## TaB2 (P6/mmm), interstitial Nb (Nb_{i}) diffusion
r2SCAN results
magnetic moment of Nb in the lowest-energy state: 0 Bohr magnetons
ground-state relaxation volume: 33.1 Å^3
shortest Nb-B distance in the lowest-energy state: 2.18 Å

## Ti5Si3 (P63/mcm), Nb migration by the interstitial mechanism
r2SCAN results
magnetic moment of Nb in the lowest-energy state: 0.01 Bohr magnetons
ground-state relaxation volume: 14.4 Å^3
shortest Nb-Si distance in the lowest-energy state: 2.60 Å
shortest Nb-Ti distance in the lowest-energy state: 3.11 Å